Simulation summary

crystal  case  functional  remark  result
amorphous InGaZnO4 (cooled at 270 K/ps)  Zn atom (bonded to 3 O; to 4 O without the defect; 1.98 Å from the defect) at an O vacancy (charge 0; the missing O was bonded to 2 In and 2 Zn; nearest metals In at 1.4 Å, Zn at 2.0 Å, Zn at 2.0 Å, Zn at 3.3 Å and Ga at 3.3 Å)  HSE06 on r2SCAN geometries  such values missed their lab check; a learned potential made the glass; the structure isn't a minimum in HSE06; includes a lasting rearrangement of the glass; the sign means little, as η is near 1  C_Q(⁶⁷Zn) -18.3 MHz
amorphous GaZnO_x (Ga/Zn = 1/2)  O atom (of those within 4 Å) whose 1s level changes most at an O vacancy (charge 0)  LAK on r2SCAN geometries  such values missed their lab check; a learned potential made the glass; some sites include a lasting rearrangement of the glass  unsigned ¹⁷O QCC (C_Q), avg. of 7 sites 3.70 MHz; minimum absolute nuclear quadrupole coupling constant C_Q of oxygen-17 among 7 sites 2.50 MHz; largest absolute ¹⁷O quadrupole coupling constant C_Q among 7 sites 5.25 MHz; 1σ dispersion in the magnitude of C_Q (e²qQ/h) for ¹⁷O over 7 sites 0.96 MHz
the Σ3 (44-5)/(-2-27)[1-10] asymmetric tilt grain boundary in fcc Ir  -  r2SCAN  not checked against measurements  separation energy per unit area with respect to the crystal's relaxed free surfaces 4.44 J/m²; bulk work of separation W_sep for the same planes as the GB 5.87 J/m²
rutile GeO2  Ga-H pair (Ga_Ge–H_i), charge 0, C1 symmetry, atom: the defect's H, with 1 O as neighbours  r2SCAN  -  on-site IFC along the stiffest principal axis (rest of the lattice fixed) 40.0 eV/Å²; intermediate principal value of the onsite force-constant tensor Φ_ii (all other atoms clamped) 5.81 eV/Å²; on-site IFC (softest axis, other atoms fixed) 2.48 eV/Å²; decrease in harmonic zero-point energy on replacing hydrogen with deuterium 95 meV
free-standing Hf0.5Zr0.5O2 slab (parent phase: monoclinic P21/c, orientation: (010), cation layers: 6)  alternating Hf/Zr layers, NH substituted for O at 1 site(s) per 27 Å² cell on each side  r2SCAN+rVV10  not checked against measurements  cation interlayer relaxation Δd_1,2 vs. bulk (counted from the surface inward, top and bottom averaged) -8.5 %; cation interlayer relaxation Δd_2,3 vs. bulk (counted from the surface inward, top and bottom averaged) 1.8 %; cation interlayer relaxation Δd_3,4 vs. bulk (counted from the surface inward, top and bottom averaged) -0.7 %
clean ruthenium (0001) surface  reaction AlMe3 → C3H8Al* + H* (by C-H scission; AlMe3 = trimethylaluminium) at a full inhibitor layer of bis(dimethylamino)dimethylsilane (bound by SiMe2(NMe2)2 → SiC6H17N2* + ½ H2; 1.9 per nm²), 1.57 nm² surface unit cell  rev-vdW-DF2//r2SCAN+rVV10  not checked against measurements; an unconfirmed saddle; other bonds change too; the inhibitors move aside, over an unknown barrier  transition-state energy referenced to the reactants at infinite separation -0.54 eV; activation energy E_a referenced to the adsorbed state 0.39 eV; shift of the transition-state energy by the inhibitor, inhibited less uninhibited surface, each at its best site 0.75 eV
Rh(EtCp)(CO)2 adsorbed on Rh(111)  -  optB88-vdW//rev-vdW-DF2  the same calculation in rev-vdW-DF2 missed its lab check on binding energies  ΔG of adsorption at 200 °C and a pressure of 10 Pa, harmonic adsorbate model -1.96 eV; ΔG of adsorption at 300 °C and a pressure of 10 Pa, harmonic adsorbate model -1.66 eV; ΔG of adsorption at 400 °C and a pressure of 10 Pa, harmonic adsorbate model -1.36 eV
solution-phase oxidation by HO2⁻ of the Si–Si linkage in SiH2(OH)–SiH2SiH3 (a cluster mimicking silicon, with water as solvent)  3 additional explicit water molecules, 1 M etchant, stepwise oxidation  PBE0-D3(BJ)/SMD//B3LYP-D4  this method missed its lab check  Gibbs free energy of the reactant complex relative to the separated reactants at 25 °C -10.9 kJ/mol; activation free energy from the separated reactants to the first transition state (Si–O bond formation) at 25 °C 21.1 kJ/mol; Gibbs energy of the addition intermediate at 25 °C measured from the isolated reactants 1.0 kJ/mol; relative Gibbs energy of TS2 at 25 °C (forming Si-O, breaking Si-Si and O-O, transferring H, separated reactants = 0) 8.5 kJ/mol; Gibbs free energy change from the separated reactants to the product complex at 25 °C -511.4 kJ/mol